PET-MAD-S 1.6 (machine-learned potential) predicts that WMoN2 [P-6m2] (+5.4% shear strain between [11-20] and [0001]) has an E(ε) − E(0) of 22.62 meV atom⁻¹ and a τ of 13.67 GPa. GFN1-xTB (tight binding) predicts that Sn2GeSi7 [Cm] (-1% biaxial strain parallel to (010)) has an E(ε) − E(0) of 2.220 meV atom⁻¹ and a mean biaxial stress (tension positive) of -1.478 GPa. EAM (force field) gives W2Ta [Fmmm] (uniaxially strained by -2.4% along [001]) an E(ε) − E(0) of 9.690 meV atom⁻¹ and a uniaxial stress σ (positive in tension) of -7.771 GPa. CHGNet 0.3.0 (machine-learned potential) predicts that Nb2MnO6 [P4_2/mnm] (uniaxially strained by +1.6% along [110]) has an E(ε) − E(0) of 1.890 meV atom⁻¹ and a uniaxial stress σ (positive in tension) of 3.173 GPa. PET-OMAD-S (machine-learned potential) gives GaInPSb [Pmm2] (-1% biaxial strain in the (001) plane) an E(ε) − E(0) of 1.172 meV atom⁻¹ and a mean biaxial stress (tension positive) of -0.728 GPa. SevenNet-l3i5 (machine-learned potential) predicts that Al2LuLaO6 [I-42m] (+2% biaxial strain parallel to (001)) has an E(ε) − E(0) of 7.104 meV atom⁻¹ and a mean biaxial stress (tension positive) of 5.224 GPa. GFN1-xTB (tight binding) gives AlGa2P3 [P3m1] (under uniaxial strain of +2.4% in the [1-100] direction, other dimensions fixed) an E(ε) − E(0) of 4.863 meV atom⁻¹ and a uniaxial stress σ (positive in tension) of 2.884 GPa. MACE-MPA-0 (machine-learned potential) gives GeSi3 [Cmcm] (+1.5% uniaxial strain along [001]) an E(ε) − E(0) of 1.792 meV atom⁻¹ and a uniaxial stress σ (positive in tension) of 1.807 GPa. PET-OMat-S (machine-learned potential) predicts that Hg3Cd3MgTe7 [R3m] (+2% biaxial strain parallel to (0001)) has an E(ε) − E(0) of 5.878 meV atom⁻¹ and a mean biaxial stress (tension positive) of 1.280 GPa. PBE predicts that alpha-quartz SiO2 [P3_221] (+0.8% biaxial strain parallel to (0001)) has an E(ε) − E(0) of 0.166 meV atom⁻¹ and a mean biaxial stress (tension positive) of 0.635 GPa. PET-OMat-S (machine-learned potential) predicts that Hf3Sn4GeN8 [Pm] (-0.5% biaxial strain parallel to (100)) has an E(ε) − E(0) of 0.298 meV atom⁻¹ and a mean biaxial stress (tension positive) of -0.587 GPa. PET-MAD-S 1.6 (machine-learned potential) predicts that nisbite (NiSb2) (biaxially strained by -1.5% in the (010) plane, cell otherwise fixed) has an E(ε) − E(0) of 6.111 meV atom⁻¹ and a mean biaxial stress (tension positive) of -3.173 GPa. LDA gives Zr3Te2S [R32] (+1.6% biaxial strain parallel to (0001)) an E(ε) − E(0) of 5.637 meV atom⁻¹ and a mean biaxial stress (tension positive) of 2.605 GPa. GFN1-xTB (tight binding) predicts that cubic InN (uniaxially strained by +1% along [111]) has an E(ε) − E(0) of 0.496 meV atom⁻¹ and a uniaxial stress σ (positive in tension) of 0.931 GPa. PET-MAD-S 1.6 (machine-learned potential) gives Cd2Y2KCsN4 [I-42m] (-0.8% biaxial strain parallel to (001)) an E(ε) − E(0) of 1.454 meV atom⁻¹ and a mean biaxial stress (tension positive) of -1.212 GPa. SevenNet-0 (machine-learned potential) gives VTaN2 [P-6] (uniaxially strained by -1.5% along [1-100]) an E(ε) − E(0) of 0.360 meV atom⁻¹ and a uniaxial stress σ (positive in tension) of -0.759 GPa. PET-OMat-S (machine-learned potential) predicts that NiPtRu2 [P4/mmm] (uniaxially strained by -2.4% along [100]) has an E(ε) − E(0) of 6.237 meV atom⁻¹ and a uniaxial stress σ (positive in tension) of -6.068 GPa. GFN1-xTB (tight binding) predicts that a sheet of Mo2SSe3 (+1.5% uniaxial strain along a shortest lattice vector) has an E(ε) − E(0) of 1.635 meV atom⁻¹ and an in-plane uniaxial stress (+ tensile, − compressive) of 1.062 N/m. PET-OMat-S+D3(BJ) (machine-learned potential) predicts that AlGa3In4N8 [Pm] (+3% shear deformation between [001] and [010]) has an E(ε) − E(0) of 2.476 meV atom⁻¹ and a τ of 1.936 GPa. MACE-MPA-0 (machine-learned potential) gives NiBiO3 [R3c] (+1.6% biaxial strain parallel to (0001)) (remark: doubtful: it relaxed to a cell whose proportions differ from the given one's by over 8%) an E(ε) − E(0) of 5.310 meV atom⁻¹ and a mean biaxial stress (tension positive) of 4.197 GPa. PBEsol predicts that AuSbV2O7 [C2] (+1.5% biaxial strain in the (001) plane) has an E(ε) − E(0) of 0.912 meV atom⁻¹ and a mean biaxial stress (tension positive) of 0.922 GPa. GFN1-xTB (tight binding) predicts that Sn4SiGe3 [P3m1] (biaxially strained by +3% in the (0001) plane, cell otherwise fixed) has an E(ε) − E(0) of 19.23 meV atom⁻¹ and a mean biaxial stress (tension positive) of 3.375 GPa. PET-MAD-S 1.6 (machine-learned potential) gives Ga2InScO6 [R3] (-0.75% biaxial strain parallel to (0001)) an E(ε) − E(0) of 1.657 meV atom⁻¹ and a mean biaxial stress (tension positive) of -3.226 GPa. PBE predicts that ScTaO4 [P21] (-0.5% uniaxial strain along [100]) has an E(ε) − E(0) of 0.256 meV atom⁻¹ and a uniaxial stress σ (positive in tension) of -1.216 GPa. MACE-MPA-0 (machine-learned potential) gives klockmannite CuSe [P6_3/mmc] (biaxially strained by +3% in the (0001) plane, cell otherwise fixed) an E(ε) − E(0) of 18.61 meV atom⁻¹ and a mean biaxial stress (tension positive) of 4.475 GPa. CHGNet 0.3.0 (machine-learned potential) gives theta-TaN [P-6m2] (+1% biaxial strain in the (0001) plane, other dimensions held) an E(ε) − E(0) of 3.690 meV atom⁻¹ and a mean biaxial stress (tension positive) of 5.224 GPa. PET-OMAD-S (machine-learned potential) gives AlHf2Be2Sb [P-6m2] (+1.6% biaxial strain parallel to (0001)) an E(ε) − E(0) of 2.495 meV atom⁻¹ and a mean biaxial stress (tension positive) of 1.641 GPa. PET-OMat-S (machine-learned potential) predicts that Ni3PdSi4 [Pm] (-0.75% biaxial strain parallel to (001)) has an E(ε) − E(0) of 1.076 meV atom⁻¹ and a mean biaxial stress (tension positive) of -1.766 GPa. PBE gives GeSiO4 [C2] (biaxially strained by +4.5% in the (001) plane, cell otherwise fixed) an E(ε) − E(0) of 14.59 meV atom⁻¹ and a mean biaxial stress (tension positive) of 3.254 GPa. r²SCAN gives Ba2LaNbO6 [C2/m] (-0.75% biaxial strain in the (010) plane) an E(ε) − E(0) of 1.479 meV atom⁻¹ and a mean biaxial stress (tension positive) of -1.773 GPa. PET-MAD-S 1.6 (machine-learned potential) gives AlGaO3 [Cm] (+1.6% biaxial strain parallel to (001)) an E(ε) − E(0) of 6.123 meV atom⁻¹ and a mean biaxial stress (tension positive) of 6.000 GPa. PBE predicts that Na6Cl5Br [Cmmm] (-1.5% biaxial strain in the (010) plane, other dimensions held) has an E(ε) − E(0) of 2.718 meV atom⁻¹ and a mean biaxial stress (tension positive) of -0.980 GPa.